Simulation summary

formula	space group	case	theory	remark	result	experiment
Zn2As2O7	C2/m	-	PBE	-	hole effective mass (harmonic mean over directions) 1.613 m_0	-
alpha-Si3N4	P31c	+1.6% biaxial strain in the (10-10) plane	PBE	doubtful	hole effective mass (harmonic mean over directions) 1.458 m_0	-
monoclinic In3GaN4	C2/m	under biaxial strain of -0.8% in the (001) plane	PBE	doubtful	hole effective mass (harmonic mean over directions) 0.868 m_0	-
MgZn2Se3	P3m1	-	LDA	-	hole effective mass (harmonic mean over directions) 0.354 m_0; GH 18.37 GPa; aggregate Young's modulus Y (VRH) 50.53 GPa; single-crystal elastic constant C11 93.33 GPa; single-crystal elastic constant C12 57.12 GPa	-
hexagonal SnTe	P63/mmc	-	PBEsol	doubtful: the gap is so narrow that the bands may be inverted	hole effective mass (harmonic mean over directions) 0.070 m_0	SnTe (Fm-3m): hole mass = 0.07 m_e
SnCdSe2	-	2D form, cell parameters taken from SnHgSe2	LDA	-	hole effective mass (harmonic mean over directions) 0.639 m_0	-
tetragonal GaAlP2	P-4m2	under biaxial strain of -1% in the (001) plane	PBE	-	hole effective mass (harmonic mean over directions) 0.273 m_0; strain energy per atom 1.849 meV per atom; average in-plane stress (tensile positive) -1.364 GPa	-
cubic Mg4SnSiO8	F-43m	under biaxial strain of -2.4% in the (001) plane	vdW-DF-C09	doubtful	hole effective mass (harmonic mean over directions) 2.977 m_0	-
trigonal HfSnSe4	P-3m1	under biaxial strain of +1.6% in the (0001) plane	GLLB-SC	-	hole effective mass (harmonic mean over directions) 0.526 m_0	-
monoclinic GaAl3P3As	Cm	under biaxial strain of -1% in the (001) plane	PBEsol	-	hole effective mass (harmonic mean over directions) 0.272 m_0; strain energy per atom 1.998 meV per atom; average in-plane stress (tensile positive) -1.496 GPa	-
ferruccite (NaBF4)	-	-	PBEsol	doubtful	hole effective mass (harmonic mean over directions) 6.618 m_0	-
tetragonal Zn5S4Se	I-4m2	-	LDA	-	hole effective mass (harmonic mean over directions) 0.333 m_0	-
tetragonal BaSrHf2O6	P4/mmm	-	RPBE	doubtful	hole effective mass (harmonic mean over directions) 1.239 m_0	-
ilmenite-type MnNiO3	-	+4.5% [1-100] uniaxial strain	PBE	not the ground state; doubtful: the gap is so narrow that the bands may be inverted	hole effective mass (harmonic mean over directions) 1.757 m_0	-
trigonal ZrSnS3Se	P3m1	-1.5% [1-100] uniaxial strain	vdW-DF	-	hole effective mass (harmonic mean over directions) 0.305 m_0	-
orthorhombic CuBiBr4	Cmmm	-	r2SCAN	doubtful	hole effective mass (harmonic mean over directions) 1.348 m_0	-